layered hexagonal (held flat) Al0.75Sc0.25N with Lu on 2.08% of the cation sites, stress-free, one quasi-random Al35Sc12LuN48 cell
functional: r2SCAN+rVV10
remark: not checked against measurements
lattice constant a: 3.408 Å
lattice constant c: 4.262 Å

wurtzite AlN, N-on-Al antisite defect, net magnetization 1 μB (q = -1), 2 μB (q = -2)
functional: DD-r2SCAN
remark: from an extrapolated curve; such values missed their lab check
relaxation energy (charge -2, from the geometry of charge -1): 4.12 eV

reaction Ru(tmm)(CO)3(g) + 5/2 HCHO(g) → Ru(s) + 2 C2H4(g) + 11/2 CO(g) + 3/2 H2(g), tmm: trimethylenemethane
functional: r2SCAN+rVV10//rev-vdW-DF2
remark: this method missed its lab check, putting depositions too far uphill
electronic reaction energy: 4.05 eV
reaction free energy with each gas at 1 bar (200 °C): -0.24 eV
reaction free energy with each gas at 1 bar (300 °C): -1.03 eV
reaction free energy with each gas at 1 bar (400 °C): -1.81 eV

Al-site Ga near the a-Al2O3/a-InGaZnO4 interface, site in the amorphous Al2O3 film, 1.8 Å off interface 1, CN = 4 (O)
functional: HISS
remark: one site in one model; shallow levels aren't counted
stable charge across the gap of amorphous InGaZnO4: 0.00 e